First-principles data

[GGA-PBEsol] trigonal Al3 In2 N6 Sc1 (space group P3m1, No. 156), zinc replacing indium (site 1 of 2), 1-in-6 replacement: ΔE_sub = 0.67 eV
[PBEsol+D3(BJ)] rhombohedral Al1 Cd1 In1 O4 (space group R3m, No. 160) (remark: doubtful: it includes the strain energy of another functional's geometry): ΔHf = -1.99 eV/atom
[GGA-PBE] trigonal Se1 Sn1 Ti1 (space group P3m1, No. 156), (11-20) slab, 5.0 Å thick layer: electronic DOS in a window of about ±0.2 eV centered on the Fermi energy = 0.875 states/eV per atom
[PET-OMat-S (machine-learned potential)] N1 Ti1, neutral hydrogen at an interstitial site, 32-atom supercell, Ti-rich conditions: defect formation enthalpy ΔHf = 2.21 eV
[PET-OMat-S (machine-learned potential)] Ag2NiSn (space group Pmn21), (100) surface, 9.1 Å film: surface energy σ = 0.69 J/m^2
[DFT-LDA] orthorhombic ordered Pt5InAs0.5P0.5 (space group Pmmm, No. 47), neutral arsenic on the indium site, 28-atom supercell: electronic DOS in a window of about ±0.4 eV centered on the Fermi energy = 0.313 states/eV per atom
[GGA-PBEsol] trigonal Al1 In2 P2 Sb1 (space group P-3m1, No. 164): electronic DOS in a window of about ±0.2 eV centered on the Fermi energy = 0.365 states/eV per atom, Hill shear modulus = 29.22 GPa, E_Hill = 77.62 GPa, elastic tensor component C11 = 117.7 GPa, elastic tensor component C12 = 59.22 GPa, elastic tensor component C13 = 53.75 GPa
[vdW-DF-cx] monoclinic Al1 O4 P1 (space group P2_1, No. 4), (0 0 1) slab, 13.5 Å thick layer: CBM depth below vacuum = 3.42 eV
[GGA-PBE] trigonal N4 Sn3 (space group P31c, No. 159), oxygen replacing nitrogen (site 4 of 4), 1-in-16 replacement (remark: doubtful: it includes the strain energy of another functional's geometry): ΔE_sub = -2.54 eV
[GGA-PBEsol] monoclinic Al4 Ni3 (space group C2/m, No. 12): a = 11.29 angstrom, b lattice parameter = 3.841 angstrom, lattice constant c = 4.751 angstrom, theoretical density = 4.806 g/cm³, average distance from each atom to its closest neighbor = 2.392 angstrom, conventional-cell β = 107.7 deg
[DFT-LDA] NbNiAl2 (space group I-4m2), (100) surface, 5.7 Å film (remark: doubtful: it includes the strain energy of another functional's geometry): surface energy σ = 2.30 J/m^2
[PET-OMAD-S (machine-learned potential)] tetragonal Ge3 Pb1 Si2 (space group I-4m2, No. 119), (1 0 0) slab, 6.2 Å thick layer: surface energy σ = 0.78 J/m^2